DFT results

Crystal	System	Method	Remark	Ru 3d5/2 core-electron binding energy (CEBE) from E_F on a scale anchored to one measured line [eV]	E_B(Ru 3d5/2) − E_B(substrate Ru 3d5/2) [eV]	Initial-state contribution to the substrate-referenced ruthenium 3d5/2 binding-energy shift [eV]	Core-hole screening contribution to the Ru 3d5/2 BE shift relative to the substrate signal [eV]
adsorbate-free Ru (0001) facet	surface Ru atom (bonded to 9 Ru, and to 2 C of the adsorbate; 0.1 Å above the adsorbate-free surface's top heavy atom; one of 2 alike) beside intact adsorbed thiophene, adsorbate coverage of 0.99 per nm²	r2SCAN ΔSCF on r2SCAN+rVV10 geometries	its lab check passed, but had no case like this; at best metastable, as a reacted form is lower	279.71	-0.29	-0.33	0.04